Computed values

Within r²SCAN, Sc at the Σ11 (113)[1-10] symmetric tilt grain boundary in fcc Rh (1.19 solute atoms per nm²) (remark: this method missed its lab check) is found to have a lowest segregation energy E_seg,min with respect to the most stable solute site in bulk Rh (negative if bound) of -0.24 eV.

C diffusion along the coincidence interface of Rh(111) with Ti-terminated TiN(111) (matched at 16:13 surface cells, rotated by 13.9°, TiN strained by -0.4% and -0.4%) was studied in r²SCAN (remark: this method missed its lab check; an idealized interface; metastable, as the host can rebuild around the defect), where its energy change on segregation from the lowest-energy site in bulk Rh (negative if energetically favourable) equals -0.79 eV.